DFT results

## vacant O site with 2 N occupying 2 adjacent O sites, near the amorphous HfO2/amorphous In2O3 interface, 0.0 Å deep in a-HfO2, measured from interface 1
TASK results
remark: one site in one model; one charge is only metastable; the defect moves or rebonds away from this site; includes a wider rearrangement of the stack; the same calculation in HSE06 missed its lab check
+2/+1 CTL referenced to the VBM of amorphous In2O3: 2.15 eV